First-principles data

compound; symmetry; case; functional; remark; result
Hf2Si; I4/mcm; Cr_Hf, 1 out of 16; r²SCAN; -; density of states within about 0.4 eV of the Fermi energy 0.438 states/eV per atom
Ni5Zn4In; P4/mmm; -; r²SCAN; -; "unit-cell edge length a 2.889 Å; lattice parameter c 14.71 Å"
Fe2P-type Pd2Ge; -; -; vdW-DF2; -; formation enthalpy -0.34 eV atom⁻¹
LaSi2TaO8; I-4; -; HSE; -; "unit-cell edge length a 4.787 Å; lattice parameter c 11.07 Å"
ordered ZnS0.8Te0.2; I-4; (1 0 0) facet, 8.7 Å thick film; HSE; -; specific surface energy 0.86 J/m2
ordered Ba0.875Ca0.125; Fm-3m; -; HSE; -; density of states within about 0.4 eV of the Fermi energy 1.415 states/eV per atom
FrLuS2; R-3m; -; HSE; -; "modulus of rigidity (Hill average) 28.20 GPa; isotropic Young's modulus in the Voigt–Reuss–Hill (VRH) scheme 70.03 GPa; elastic tensor component C11 86.44 GPa; elastic tensor component C12 23.22 GPa; elastic tensor component C13 23.14 GPa; elastic tensor component C33 95.06 GPa"
Ni7GeSb2P2; I4/mmm; Al_Ge, 1 out of 4; r²SCAN+SOC; -; density of states within about 0.4 eV of the Fermi energy 0.398 states/eV per atom
Fe2Rh8Zn2SnPb3; I4/mmm; -; MACE-MPA-0 (machine-learned potential); -; formation enthalpy -0.15 eV atom⁻¹
BaMgAu2Ga; I-4m2; neutral Mg-on-Au antisite, 25-atom cell, from the pure elements; r²SCAN; -; defect formation enthalpy ΔHf 1.48 eV
B4P2AsSb; Cm; S_As, 1 out of 4; DFT-LDA; -; "theoretical width of the largest electronic gap close to EF 0.253 eV; theoretical energy of the lowest unoccupied state relative to the highest occupied state 0.000 eV"
ZrAg2In; Fm-3m; (1 1 0) facet, 7.1 Å thick film; BEEF-vdW; -; density of states within about 0.2 eV of the Fermi energy 0.712 states/eV per atom
Pt4NiCu4; -; film with its surfaces parallel to the (001) planes, ca. 7 Å thick, in the ordered crystal's own setting, outermost Cu sites occupied by Ag; LDA (VWN); -; theoretical band-gap energy 0.00 eV
BaMnRhP2; I-4m2; (1 0 0) facet, 5.9 Å thick film; HISS; doubtful: it includes the strain energy of another functional's geometry; specific surface energy 0.13 J/m2
K3ScTa2O9; P-3m1; neutral V_Ta, 30 atoms/cell; M11-L; -; density of states within about 0.4 eV of the Fermi energy 0.527 states/eV per atom
SiGe; P4122; (001) surface, 9.7 Å film, hydrogen-capped; GGA-PBEsol; -; "nucleus-to-nucleus film thickness excluding hydrogen atoms 8.315 Å; smallest separation between two non-hydrogen atoms 2.331 Å"